Computed values

HSE06 gives C12H9AuCl3N3 (P-1) a calculated direct band gap of 2.37 eV, a calculated E_gap with SO coupling of 2.39 eV and a calculated minimum direct band gap with spin-orbit coupling of 2.42 eV.

r2SCAN+rVV10 predicts that C14H13N5O2S (P-1) has a VB1–VB2 splitting of 0.01 eV.

r2SCAN predicts that AuPd3Am4 (Pmm2, no. 25) has a mean atomic volume of 24.6 Å^3/atom.

r2SCAN predicts that Ga3In4ZnBa2 (P-4m2, no. 115) has a volume-specific absorption cross-section σ_abs/V of a small sphere in H₂O (400–700 nm) of 12 μm²/μm³ and a volume-specific absorption cross-section σ_abs/V of a small sphere in H₂O (700–1350 nm) of 5.3 μm²/μm³.